| compound | space group | system | theory | remark | result |
|---|---|---|---|---|---|
| β-trisilicon tetranitride | - | antisite Si on the N sublattice neighboring B replacing Si, charge +1, spin 1/2, on the N site with 3 Si at a mean 1.73 Å, about C1 symmetry, nucleus: Si with 4 N at 1.72 to 1.75 Å, 4.04 Å from the atom with the most spin | hybrid DFT (HSE06) | - | spin-up minus spin-down electron count in the atom's Voronoi cell 0.011 electrons; spin-up minus spin-down s occupation in the atom's PAW sphere 0.002 electrons; PAW-sphere p spin population of the atom 0.004 electrons; d-projected spin magnetization within the atom's PAW sphere 0.004 electrons |
| HfSiO4 | I41/amd | Al on Si's site next to a vacancy of O, charge 0, spin 1/2, about Cs symmetry, nucleus: Si with 4 O at 1.63 to 1.65 Å, 5.46 Å from the atom with the most spin | PBEsol on HSE06 geometries | - | spin-up minus spin-down electron count in the atom's Voronoi cell 0.004 electrons |
| hafnium dioxide | Pca2₁, no. 29 | Y replacing Hf neighboring Y replacing Hf, charge -1, spin 1/2, about C1 symmetry, nucleus: Hf with 7 O at 2.03 to 2.28 Å, 4.51 Å from the atom with the most spin | r2SCAN on HSE06 geometries | this charge is never the stable one; the electron may be partly the host's own | spin-up minus spin-down electron count in the atom's Voronoi cell 0.000 electrons |
| gallium monoarsenide | - | H at an interstitial site neighboring Si replacing Ga, charge +1, spin 1/2, about C3v symmetry, nucleus: Si with 1 H at 1.54 Å and 3 As at 2.36 Å, part of the defect, 3.4 Å from the atom with the most spin | PBEsol on HSE06 geometries | this charge is never the stable one | spin-up minus spin-down electron count in the atom's Voronoi cell 0.124 electrons |
| hexagonal lanthanum(III) oxide | P3̄m1, no. 164 | vacancy on the O sublattice neighboring Al replacing La, charge +1, spin 1/2, on the O site with 6 La at a mean 2.73 Å, about Cs symmetry, nucleus: La with 6 O at 2.34 to 2.70 Å, with the most spin | r2SCAN on HSE06 geometries | - | spin-up minus spin-down electron count in the atom's Voronoi cell 0.181 electrons |
| Si2N2O | Cmc21 | Cr on Si's site, charge -2, spin 2, about C1 symmetry, nucleus: Si with 1 O at 1.63 Å and 3 N at 1.64 to 1.74 Å, 3.04 Å from the atom with the most spin | DD-PBE0 on HSE06 geometries | - | spin-up minus spin-down electron count in the atom's Voronoi cell 0.012 electrons |
| sapphire (aluminium oxide) | - | Ga replacing Al neighboring F replacing O, charge 0, spin 1/2, about C1 symmetry, nucleus: F with 3 Al at 1.80 to 2.10 Å, part of the defect, 2.29 Å from the atom with the most spin | r2SCAN on HSE06 geometries | this charge is never the stable one | spin-up minus spin-down electron count in the atom's Voronoi cell 0.111 electrons |
| wurtzite GaN | P63mc | Ca on Ga's site next to Mn on Ga's site, charge -1, spin 2, about Cs symmetry, nucleus: Ga with 4 N at 1.94 to 1.95 Å, 3.12 Å from the atom with the most spin, mean of 2 alike | DD-PBE0 on HSE06 geometries | - | spin-up minus spin-down electron count in the atom's Voronoi cell 0.004 electrons |
| 4H-carborundum | - | antisite Si on the C sublattice neighboring Al replacing Si, 4H polytype, charge 0, spin 1/2, on the quasi-cubic site of C and the quasi-cubic site of Si, about C3v symmetry, nucleus: Si with 4 C at 1.90 Å, 3.2 Å from the atom with the most spin | r2SCAN on HSE06 geometries | - | spin-up minus spin-down electron count in the atom's Voronoi cell 0.003 electrons |
| monoclinic zirconium oxide | - | Hf replacing Zr neighboring F replacing O, charge 0, spin 1/2, on the O site with 3 Zr at a mean 2.09 Å, about C1 symmetry, nucleus: Zr with 6 O at 2.12 to 2.26 Å and 1 F at 2.23 Å, with the most spin | r2SCAN on HSE06 geometries | - | spin-up minus spin-down electron count in the atom's Voronoi cell 0.341 electrons |
| zinc-blende GaP | F-43m | Cd on Ga's site next to O on P's site, charge -1, spin 1/2, about C3v symmetry, nucleus: Ga with 4 P at 2.36 to 2.38 Å, 4.0 Å from the atom with the most spin, mean of 6 alike | DD-PBE0 on HSE06 geometries | this charge is never the stable one; probably depends on the cell's size | spin-up minus spin-down electron count in the atom's Voronoi cell 0.016 electrons |
| zincblende SiGe | - | Zn replacing Si, an ordered alloy, charge -1, spin 1/2, about Cs symmetry, nucleus: Si with 4 Ge at 2.40 to 2.41 Å, 6.05 Å from the atom with the most spin, mean of 2 alike | PBEsol on HSE06 geometries | probably depends on the cell's size | spin-up minus spin-down electron count in the atom's Voronoi cell 0.024 electrons |